First-principles data

According to r2SCAN, substitutional Co on the Ni sublattice at the Σ7 (321)/[-111] STGB in CsCl-type NiAl (solute swapped for a Ni atom 0.5 Å from the plane of the boundary, one per 0.92 nm² of boundary area) (remark: not checked against measurements) has a segregation energy from substitutional solution in the NiAl bulk (negative when the solute is bound) of 0.08 eV.